DFT results

[GGA-PBEsol] NiRuMo2 (P4/mmm): compression modulus = 286 GPa
[GGA-PBEsol] PdTe (Cmcm): density of states within about 0.2 eV of the Fermi energy = 0.417 states/eV per atom, Fermi-surface average of vF = 5.777 10⁵ m/s, directionally averaged bare plasma frequency = 4.674 eV, ρ × λ (directional average) = 16.45 10⁻¹⁶ Ω m²